Simulation summary

Q: What does r²SCAN+rVV10//rev-vdW-DF2 give for the reaction Ru(C2H5)Cp(CO)2* → Ru(C2H5)(CO)2* + (Cp)* on Ru(0001) precovered with 1.9 (Cp) per nm² (lateral cell area: 1.59 nm²) (remark: the same calculation in rev-vdW-DF2 missed its lab check on clean surfaces' barriers; DFT didn't follow the whole path)?
A: The forward barrier E_a,fwd, referenced to the adsorbed reactant is 0.86 eV and the apparent activation barrier, referenced to the gas-phase reactant is -2.44 eV.

Q: What does r²SCAN+rVV10//rev-vdW-DF2 give for the reaction Ir(C2H4)2(Cp)* → Ir(C2H4)2* + (Cp)* on Ir(111) precovered with 7.4 O per nm² (lateral cell area: 1.61 nm²) (remark: the same calculation in rev-vdW-DF2 missed its lab check on clean surfaces' barriers; the barrier may be far too high, as the path may not begin at the reactant's lowest pose; DFT didn't follow the whole path)?
A: The forward barrier E_a,fwd, referenced to the adsorbed reactant is 1.78 eV.